According to GGA-PBEsol, the band of the antisymmetric Si-O stretch of O bonded to two Si (one mode per cell) at the reacting site before the step O-SiH3* + H2O → O-SiH2(OH)* + H2 (earlier: SiH3(NiPr2) binds at O-H and loses NiPr2 as HNiPr2) on α-cristobalite SiO2(101) surface with 4.9 single silanol groups per nm² (lateral cell size 1.6 nm²) (remark: such values missed their lab check in r2SCAN+rVV10) has a ν̃_harm of 1142 cm^-1.